Task: estimate the HSE result for the Pd-H pair (Pd_Si–H_i) in c-silicon (charge 0, spin 1/2, about C1 symmetry, nucleus: Si with 4 Si at 2.34 to 2.36 Å, 5.97 Å from the atom with the most spin).
Answer: net spin on the atom (in its Voronoi cell) 0.034 electrons, net s spin on the atom (in its PAW sphere) 0.003 electrons, net p spin on the atom (in its PAW sphere) 0.012 electrons and net d spin on the atom (in its PAW sphere) 0.001 electrons

Task: estimate the HSE result for the La-vacancy pair (LaHf–VO) in m-hafnia (charge +2, spin 1/2, on the O site with 3 Hf at a mean 2.08 Å, about C1 symmetry, nucleus: La with 8 O at 2.22 to 3.26 Å, part of the defect, 3.26 Å from the atom with the most spin).
Answer: net spin on the atom (in its Voronoi cell) -0.004 electrons, net d spin on the atom (in its PAW sphere) -0.002 electrons and net f spin on the atom (in its PAW sphere) -0.001 electrons

Task: estimate the r2SCAN on HSE06 geometries result for Zn on Si's site in 4H-SiC [P63mc] (4H polytype, charge 0, spin 1, on the hexagonal site of Si, about Cs symmetry, nucleus: C with 3 Si at 1.84 to 1.87 Å and 1 Zn at 2.08 Å, 3.36 Å from the atom with the most spin, mean of 2 alike).
Answer: net spin on the atom (in its Voronoi cell) 0.345 electrons

Q: What does DD-PBE0 on HSE06 geometries give for the C-Mg pair (CSi–MgSi) in α-quartz silica [#154] (charge -1, spin 1/2, about C1 symmetry, nucleus: Si with 4 O at 1.56 to 1.65 Å, 4.66 Å from the atom with the most spin)?
A: The net spin on the atom (in its Voronoi cell) is 0.000 electrons.